Q: What does HSE06 on r2SCAN geometries give for an O atom (bonded to 2 In and 1 Ga; 2.69 Å from the defect) at an O vacancy holding one H (charge -1; as H on metal; the missing O was bonded to 2 In and 1 Ga; nearest metals Ga at 1.6 Å, In at 2.3 Å, Ga at 3.3 Å, In at 3.6 Å and In at 3.7 Å) in low-density non-crystalline InGaZnO4 (mass density 4.75 g/cm³) (remark: such values missed their lab check; a learned potential made the glass; metals trap two of the electrons, and in HSE06 such forms are almost never as stable as charge +1)?
A: The electric quadrupole coupling constant C_Q of the O-17 nucleus is 5.84 MHz.